Computed values

| compound | symmetry | functional | density [g/cm³] | energy above competing phases [meV/atom] | cohesive energy [eV/atom] |
|---|---|---|---|---|---|
| NaLiTlBi | P4/nmm | DFT-r2SCAN | 7.22 | -6 | 2.17 |
| Ta₂Zr₆O₁₇ | Ima2 | DFT-r2SCAN | 7.20 | 10 | 7.48 |